We ran r²SCAN+rVV10 on O adatom on clean TiC(100) (surface coverage 0.82 /nm²) and found that its Bader net charge on the adsorbed molecule or its fragments is -1.16 e, its work function change upon adsorption is 0.08 eV and its magnitude of the net Hirshfeld spin moment on the adsorbate is 0.00 Bohr magnetons.
When XeF2/hydroxylated m-ZrO2(-111), bridging OH density 4.5 nm⁻² (adsorbed without dissociation, 0.75/nm²) is calculated with r²SCAN+rVV10 (remark: at best metastable, as a reacted form is lower in r2SCAN+rVV10), the Bader net charge on the adsorbed molecule or its fragments is -0.01 e and the change in vacuum level on adsorption is -0.13 eV.